r²SCAN+rVV10 gives Co_4 on unpassivated Si(100) p(2×2) (buckled-dimer reconstruction) (lowest form found, unreacted with the surface) (remark: this method missed its lab check; an atom lies within the surface; rests on an intact structure that is metastable against reacting with the surface; its magnetic state differs between methods; the flat form isn't level; the reference is hcp Co, though this method puts fcc lower) an energy per atom relative to the bulk metal of 0.55 eV.